DD-r²SCAN gives the point defect Na_Al in wurtzite aluminum nitride (total magnetization (μB): 2 for q = 0, 1 for q = -1, metastable minimum for q = -1) (remark: such values missed their lab check) a vertical emission energy if radiative (electron capture at charge 0) of 3.89 eV, a vertical photoionization energy (electron release from charge -1) of 5.49 eV, a vertical emission energy if radiative (hole capture at charge -1) of 1.15 eV and a vertical photoionization energy (hole release from charge 0) of 2.76 eV.

DD-r²SCAN gives a P_Si-O_i pair in alpha-quartz silica (total magnetization (μB): 0 for q = +1, 1 for q = 0, metastable minimum for q = 0) (remark: a lower electronic state was found; such values missed their lab check) a vertical emission energy if radiative (electron capture at charge +1) of 0.56 eV and a vertical photoionization energy (hole release from charge +1) of 10.02 eV.